DFT results

Calculations on Zn3Cd4S6Se (R3m, rhombohedral) with r2SCAN (remark: without LO-TO splitting) yield a highest zone-center phonon of 334 cm⁻¹.

Calculations on Sn2Pb2SSe3 (Pmm2, orthorhombic) (+1.5% uniaxial strain along [010], other dimensions held) with r2SCAN (remark: without LO-TO splitting) yield a highest zone-center phonon of 196 cm⁻¹.